DFT results

ordered ZrW$_{0.5}$Mo$_{1.5}$N$_3$ in P3m1, #156, ε$_{biax}$ = +1% in the (11$\bar{2}$0) plane by PBEsol → mean density of states in a window of roughly ±0.4 eV centred on E$_F$ 0.376 states/eV per atom, strain energy E$_s$ 4.284 meV per atom, avg. in-plane stress (+ = tension) 6.771 GPa
CaNi$_2$O$_4$ in Cmcm, #63 by PBE → mass density 5.173 g/cm³, average nearest-neighbor distance 1.974 Å, lattice constant a 3.066 Å, unit-cell parameter b 9.681 Å, c 9.580 Å, min. NN distance for Ni 1.879 Å
ordered Hf$_{0.5}$Zr$_{0.5}$GeO$_4$ in C2/m, #12 by PBEsol → V/N 11.3 Å³/atom
wurtzite BAs in P63mc, +1.2% biaxial strain in the (0001) plane by MACE-MPA-0 (machine-learned potential) → strain energy E$_s$ 4.305 meV per atom, avg. in-plane stress (+ = tension) 4.030 GPa